{"formula": "Bi3Se2S2Cl", "sg": "C2/m", "xc": "strained cells' stresses (r2SCAN+D4)", "longitudinal elastic modulus (AMSET input) [GPa]": 55}
{"formula": "Al2BaTe4", "sg": "I422", "case": "temperature: 300, carriers: electrons, doping: 19", "xc": "strained cells' stresses (r2SCAN+rVV10)", "longitudinal elastic modulus (AMSET input) [GPa]": 50}
{"formula": "BBe2CuS4", "sg": "I-4", "case": "temperature: 300, bands: hse06, carriers: holes, doping: 19", "xc": "strained cells' stresses (r2SCAN)", "longitudinal elastic modulus (AMSET input) [GPa]": 200}
{"formula": "LiRhSeS", "sg": "P3m1", "case": "temperature: 300, bands: hse06, carriers: holes, doping: 19", "xc": "strained cells' stresses (r2SCAN)", "longitudinal elastic modulus (AMSET input) [GPa]": 116}
{"formula": "Ca3H4N2", "sg": "R-3m", "case": "temperature: 300, carriers: electrons, doping: 19", "xc": "strained cells' stresses (r2SCAN+rVV10)", "longitudinal elastic modulus (AMSET input) [GPa]": 123}
{"formula": "CuLi3S2", "sg": "P-4m2", "case": "temperature: 300, bands: hse06, carriers: holes, doping: 19", "xc": "strained cells' stresses (r2SCAN)", "longitudinal elastic modulus (AMSET input) [GPa]": 108}
{"formula": "cotunnite (lead(II) chloride)", "sg": "Pnma", "case": "temperature: 300, carriers: holes, doping: 19", "xc": "strained cells' stresses (r2SCAN+rVV10)", "longitudinal elastic modulus (AMSET input) [GPa]": 50}
{"formula": "Ga2MgTe4", "sg": "I-4", "case": "temperature: 300, carriers: electrons, doping: 19", "xc": "strained cells' stresses (r2SCAN+rVV10)", "longitudinal elastic modulus (AMSET input) [GPa]": 55}
{"formula": "Li4MgSeS2", "sg": "R3m", "case": "temperature: 300, bands: hse06, carriers: holes, doping: 19", "xc": "strained cells' stresses (r2SCAN)", "longitudinal elastic modulus (AMSET input) [GPa]": 93}
{"formula": "BaBiClMg", "sg": "P4/nmm", "case": "temperature: 300, bands: hse06, carriers: electrons, doping: 19", "xc": "strained cells' stresses (r2SCAN+rVV10)", "longitudinal elastic modulus (AMSET input) [GPa]": 61}
{"formula": "KPtRbTe2", "sg": "Imm2", "case": "temperature: 300, bands: hse06, carriers: holes, doping: 19", "xc": "strained cells' stresses (r2SCAN+rVV10)", "longitudinal elastic modulus (AMSET input) [GPa]": 43}
{"formula": "CsCuO2", "sg": "Cmcm", "xc": "strained cells' stresses (r2SCAN)", "longitudinal elastic modulus (AMSET input) [GPa]": 52}
{"formula": "GaHRbSb", "sg": "P3m1", "case": "temperature: 300, bands: hse06, carriers: electrons, doping: 19", "xc": "strained cells' stresses (r2SCAN)", "longitudinal elastic modulus (AMSET input) [GPa]": 53}